First-principles data

At the r2SCAN meta-GGA level, an In atom (with a share of the trapped electrons; neighbours O at 2.10, 2.11, 2.16 and 2.29 Å; nearest metal In at 3.20 Å; 2.28 Å from the defect) at an O vacancy (charge 0; the missing O was bonded to 3 In; nearest metals In at 1.8 Å, In at 2.3 Å, In at 2.3 Å, In at 3.1 Å and In at 3.6 Å) in amorphous In-Ga-Zn oxide (In:Ga:Zn = 10:1:1) (remark: a learned potential made the glass; it may ionize in a larger cell) shows a gain of s electrons in the atom's sphere (relative to the same atom without the defect) of 0.07.
According to PBEsol + defect scattering theory, off-center O on Al's site in ZrAl in Cmcm (remark: not checked against measurements; may depend on the cell's size) has a residual resistivity in the dilute limit (averaged over directions) of 53.5 μΩ cm per at.%.
According to B2GP-PLYP-D3(BJ)//ωB97X-D3(BJ), gaseous V(OiPr)2 (name: diisopropoxovanadium) (remark: not checked against measurements) has a vertical ionization energy of 6.98 eV and an adiabatic ionization energy of 6.78 eV.
At the transition-state theory on optB88-vdW//r2SCAN+rVV10 level, tetrakis(tert-butoxo)hafnium adsorbed on a full inhibitor layer of acetylacetone (enol) (bound by Hacac → C5H7O2* + ½ H2; 2.7 per nm²), less one molecule per cell, on bare W(110) surface (1.48 nm² cell) (remark: not checked against measurements; its electronic state is in doubt; with estimated vibrations) shows a Arrhenius activation energy of molecular desorption (250 °C) of 1.19 eV, a log10 of the rate constant of molecular desorption in s⁻¹ (150 °C) of 6.6, a log10 of the rate constant of molecular desorption in s⁻¹ (250 °C) of 9.4 and a log10 of the rate constant of molecular desorption in s⁻¹ (350 °C) of 11.2.
At the transition-state theory with Eckart tunneling on ωB97M-V//ωB97X-D3(BJ) level, the gas-phase ligand-exchange reaction GeCl₄ + BH₃ → GeHCl₃ + BH₂Cl (remark: not checked against measurements) shows a log10 of the rate constant in cm³ molecule⁻¹ s⁻¹ (100 °C, high-pressure limit) of -19.8, a log10 of the rate constant in cm³ molecule⁻¹ s⁻¹ (200 °C, high-pressure limit) of -18.3, a log10 of the rate constant in cm³ molecule⁻¹ s⁻¹ (300 °C, high-pressure limit) of -17.3 and a log10 of the rate constant in cm³ molecule⁻¹ s⁻¹ (400 °C, high-pressure limit) of -16.6.
At the HSE06 hybrid DFT level, LaIr₂Ge₂ in P4/nmm, no. 129 (r2SCAN structure) shows a mean Fermi velocity of 5.66 ×10⁵ m/s.
At the ωB97M-V/SMD//B3LYP-D4 with no outer waters level, the aqueous conversion of [Ti(SO4)(H2O)5]²⁺ (pentagonal bipyramidal, singlet, ligand bound by 2 sulfuryl O) to [Ti(HSO4)(OH)(H2O)4]²⁺ (octahedral, singlet, ligand bound by 1 sulfuryl O, protonated at sulfuryl O) (balanced by liquid water; ligand, in any protonation state: sulfate) (remark: not checked against measurements) shows a standard Gibbs energy change at 25 °C of -5.5 kJ/mol.
At the r2SCAN on HSE06 geometries level, Mn on Hf's site in monoclinic HfO2 in P21/c (charge -1, spin 2, about C1 symmetry, nucleus: O with 3 Hf at 2.06 to 2.11 Å, 2.72 Å from the atom with the most spin) (remark: in a test radical the isotropic part was over 25% off the all-electron value) shows an isotropic ¹⁷O hyperfine coupling a of -2.56 MHz and an axial ¹⁷O hyperfine coupling b (A∥ = a + 2b) of -1.09 MHz.
At the PBEsol on r2SCAN geometries level, shear displacement by [100] across the (013) plane in MoSi₂ in I4/mmm, no. 139 (between atomic planes 2.00 Å apart) (remark: not checked against measurements) shows a unstable stacking fault energy (relaxed only along the normal) of 3052 mJ/m².
At the ωB97M-V//r2SCAN+rVV10 level, an inhibitor layer of HCOOH (bound by HCOOH + OH* → CHO2* + H2O) on methylated amorphous SiO₂ with 2.8 × 10¹⁴ Si-CH₃/cm² and 1.4 × 10¹⁴ OH/cm² (SiOCH model) (1.45 nm² cell) (remark: r2SCAN+rVV10 missed its lab check on layers' densities and losses; another form might fill its gaps; one patch of a glass that a learned potential made; the full layer is unfavourable at 200 °C and 100 Pa; the slab may have a lower form) shows a saturation coverage (until sites run out or further molecules gain over 0.5 eV less than the first) of 1.4 molecules per nm².
At the PBEsol ΔSCF on r2SCAN+rVV10 geometries level, an Al atom (bonded to 3 Cl, and to 3 Rh of the surface) of intact adsorbed AlCl3 on pristine Rh(111) (coverage 1.01 per nm²) (remark: not checked against measurements; at best metastable, as a reacted form is lower) shows a core-level Al 2p3/2 binding-energy shift (relative to Al bonded to 3 Cl in gaseous AlCl3, after adding the adsorbate-free surface's work function) of -3.68 eV.
According to PBE0-D3(BJ), the gas-phase reaction Co(CO)2(NO)(N2) → Co(CO)2(NO) + N2 has a Co-N distance to the leaving ligand in the reactant of 1.913 Å, a total Wiberg-Mayer bond order to the leaving ligand of 0.34, a relaxed force constant of the bond that breaks of 117 N/m, a Bader charge on the leaving ligand in the reactant of -0.11 e and an electronic dissociation energy to unrelaxed fragments of 74 kJ/mol.
According to DD-PBE0 on r2SCAN geometries, an excess Ga atom dissolved in fluorosilicate glass (SiOF) at 7% F (charge +1, Fermi level at mid-gap, mean over cells' lowest sites) (remark: not checked against measurements; the glass is a bond-switching model) has a solution energy (against a free Ga atom) of -2.36 eV.
According to r2SCAN meta-GGA, the chlorine–hydrogen complex (Cl_O–Hᵢ) in baddeleyite (ZrO₂) (charge 0, on the O site with 3 Zr at 2.05 to 2.16 Å) has a Bader charge of O (one atom 3.8 Å from the defect's centre) of -1.30 e, a Bader charge of Zr (one atom 4.1 Å from the defect's centre) of 2.66 e, a Bader charge of O (mean over 2 atoms 4.4 Å from the defect's centre) of -1.35 e and a Bader charge of Zr (one atom 4.8 Å from the defect's centre) of 2.66 e.
At the r2SCAN on r2SCAN+rVV10 geometries level, the reaction Si-CH3 + NH3 → Si-NH2 + CH4 of one molecule with one Si-CH3 bond in organosilicate glass (SiCOH) with CH3/Si = 2/3 (Si₂₇C₁₈O₄₅H₅₄ model) (at one 1.83 Å bond picked for a low product, with the attacked Si bonded to 3 O and 1 C, and the leaving C to 3 H and 1 Si at angles of 110°, 111° and 113° to the bond) (remark: not checked against measurements; the glass is a bond-switching model) shows an energy of the molecule beside the bond before it reacts (relative to the free gas and the empty glass) of -0.05 eV.
At the RPBE-D3(0) on r2SCAN+rVV10 geometries level, a single He atom interacting with a perfect free-standing monolayer of 1H-MoS₂ (at the transition state for passing through) shows a size of the largest atomic moment that opposes the main one (in its PAW sphere) of 0.17 μB and a size of the largest atomic moment (in its PAW sphere) of 0.17 μB.
According to rev-vdW-DF2//r2SCAN+rVV10, the reaction N-H* + Si2Cl6 → N-Si(SiCl3)Cl2* + HCl (first ligand exchange; SiCl3 = trichlorosilyl) on β-Si3N4(0001) with 6.0 NH2 and 6.0 NH per nm² (1.50 nm² cell) (remark: r2SCAN+rVV10 missed its lab check on barriers) has an activation barrier (from the adsorbed state) of 0.65 eV and a transition-state energy (relative to the separated reactants) of -0.03 eV.
According to DFT (PBEsol), In-doped tetragonal (P42/nmc) ZrO₂ with In on 12.5% of cation sites and compensating vacancies on 3.12% of O sites (stress-free, one quasi-random Zr28In4O62 cell) (remark: the same calculation in r2SCAN+rVV10 missed its lab check) has a mean static permittivity (at fixed strain) of 48.1, a lowest principal static permittivity (at fixed strain) of 22.0, a middle principal static permittivity (at fixed strain) of 53.9 and a highest principal static permittivity (at fixed strain) of 68.4.
In experiments on CoSi (P213), the work function is 4.87 eV (polycrystal). According to RPBE//rev-vdW-DF2, CoSi(201) surface in P2₁3, no. 198 (outer planes as cut: Co/Co/Co/Co at depths of 0.0/0.2/0.6/0.7 Å) (remark: not checked against measurements) has a work function of 4.18 eV.
At the DFT-LDA level, tetragonal (P42/nmc) Hf₀.₅Zr₀.₅O₂ co-doped with 6.25 at.% Gd and 6.25 at.% Ta (cation basis) (stress-free, one quasi-random Hf14Zr14Gd2Ta2O64 cell) (remark: not checked against measurements) shows a mean optical permittivity of 5.41.
At the RPBE level, interfacial Cl at coincident Cu(111)/3C-SiC(1̄1̄1̄) (C-terminated) (one solute atom per 0.72 nm², matched at 13:9 surface cells, rotated by 13.9°, SiC strained by -1.4% and -1.4%) (remark: the same calculation in r2SCAN missed its lab check; an idealized interface, with no sites tried inside the SiC; includes a transfer of charge that parted faces wouldn't have) shows a Rice-Wang change in the work of separation per solute atom (negative if embrittling) (solute on the SiC fracture surface) of -2.76 eV.
According to r2SCAN + a Boltzmann size-effect model, NaCl-type ZrP ((001) top surface, current in that plane and perpendicular to [110], single crystal with fully diffuse surfaces) (remark: not checked against measurements; its bulk resistivity comes from a calculation that missed its lab check) has a thin-film resistivity at 295 K (5 nm thick) of 32.9 μΩ cm, a thin-film resistivity at 295 K (10 nm thick) of 30.3 μΩ cm and a thin-film resistivity at 295 K (20 nm thick) of 29.0 μΩ cm.
At the HSE06 on r2SCAN geometries level, a Ga atom (bonded to 4 O; 3.54 Å from the defect) at interstitial H (charge -1; as a hydroxyl; nearest metals Zn at 2.4 Å, Zn at 2.4 Å, Ga at 2.5 Å, In at 2.9 Å and Ga at 2.9 Å) in InGaZnO₄ in a low-density amorphous state at 5.53 g/cm³ (remark: such values missed their lab check; a learned potential made the glass; metals trap two of the electrons, and in HSE06 such forms are almost never as stable as charge +1; includes a lasting rearrangement of the glass) shows a quadrupole coupling C_Q of ⁷¹Ga of 14.0 MHz.
According to ωB97X-D3(BJ), the gas-phase conversion of Rh(CH₂CHCH₂)₃ to Rh(CH₂CHCH₂)₂(SiH₃) via silylation by SiH₄ with release of CH₃CHCH₂ has a Rh-Si distance (new bond in the first product) of 2.28 Å, a Rh-Si Mayer bond order (new bond in the first product) of 0.89, a Hirshfeld charge on the Rh in the first product of 0.23 e, a H-C distance (new bond in the second product) of 1.10 Å and a H-C Mayer bond order (new bond in the second product) of 0.96.
At the ωB97M-V//ωB97X-D3(BJ) level, the ionizing electron–CoI(CO)₂ collision in the gas phase that yields the CoI(CO) cation, a neutral CO fragment and 2 free electrons (remark: not checked against measurements; a ground state's spin is unsure) shows a thermochemical threshold energy at 0 K of 9.32 eV.
According to r2SCAN meta-GGA, Cu impurity in Os in P6₃/mmc, no. 194 (remark: this method missed its lab check on differences between solutes) has an equilibrium activation energy of diffusion by vacancies, from its most stable site of 5.80 eV.
At the RPBE//rev-vdW-DF2 level, the reaction Zr(CH3NCH2)(N(CH3)2)3* → Zr(N(CH3)2)3* + CH3NCH2* on Si-terminated ZrSi2(021) (axes c < a < b) (remark: this method puts whole depositions too far uphill) shows a reaction energy (each species adsorbed separately) of -0.07 eV.
At the rev-vdW-DF2 level, the reaction cyclo[C(CH2CH3)(Si)CHCHCHCH]* → (EtCp)* + Si* on Ni-terminated δ-Ni2Si(100) (axes b < a < c) (remark: this method missed its lab check) shows an activation barrier from the adsorbed reactant of 0.72 eV.
At the PBEsol on r2SCAN+rVV10 geometries level, a free-standing (101) film of 8 cation layers cut from polar orthorhombic (Pca21) Hf0.5Zr0.5O2 (polar axis c, Hf and Zr in alternate planes, with 1 × (Cl⁻ added on the positive face and H⁺ added on the negative face) per 37 Å² cell) (remark: not checked against measurements; sensitive to the arrangement of H) shows a vacuum level at the polarization's positive face minus that at its negative face of 1.27 eV.
At the HSE06 on r2SCAN+rVV10 geometries level, HfO₂ in the polar orthorhombic Pca2_1 structure with La replacing 3.12% and Al replacing 3.12% of the cations, charge-balanced by vacancies on 1.56% of the O sites (stress-free, one quasi-random Hf30LaAlO63 cell, uniform polarization reversal with oxygen crossing the cation planes, through Pbcm) shows a calculated band gap (at the transition state) of 5.10 eV.
According to r2SCAN+rVV10, the short-circuited Ru(0001)/Pca2_1-Hf₀.₅Zr₀.₅O₂(111)/Ru(0001) heterostructure (6 cation planes thick, ordered alloy, hcp Ru strained to fit the film, abrupt single-domain model, polarization counted from cubic fluorite, with Nb in place of all the outermost cations and 1/2 O added for each outermost cation at its top interface, polarized toward the top interface) (remark: not checked against measurements; the film became distorted at an interface) has an out-of-plane electric field in the film (negative if it opposes the polarization) of -1.0 MV/cm.
According to r2SCAN meta-GGA, HfO₂ (Pca2₁) doped with Ce at 12.5% of the cation sublattice (stress-free, one quasi-random Hf28Ce4O64 cell, uniform polarization reversal with oxygen crossing the cation planes, through Pbcm) (remark: not checked against measurements) has a switching barrier of 174.4 meV per formula unit, an energy of the reversed state relative to the start, with the dopants left in place of -0.2 meV per formula unit and a spontaneous polarization (half the charge switched along c) of 72.5 μC/cm².